1. single copper adatom on copper (100) with tungsten on a quarter of the top-layer lattice sites: transition-state theory on RPBE with PBEsol's prefactor (remark: not checked against measurements; the search for paths was incomplete; a lower route may have been missed; a lower site may have been missed; the added element's arrangement is assumed; the prefactor is assumed, and may be tenfold off) rate per path of exchange with a surface atom (25 °C) 1.8e+11 s⁻¹
2. a single W adatom on W(110) with Pt in a quarter of its top layer: transition-state theory on PBEsol with r²SCAN+rVV10's prefactor (remark: not checked against measurements; the added element's arrangement is assumed; the prefactor is assumed, and may be tenfold off) rate per path of exchange with a surface atom (25 °C) 5.8e-08 s⁻¹, rate per path of exchange with a surface atom (100 °C) 0.00051 s⁻¹, rate per path of exchange with a surface atom (250 °C) 16 s⁻¹, rate per path of exchange with a surface atom (400 °C) 4900 s⁻¹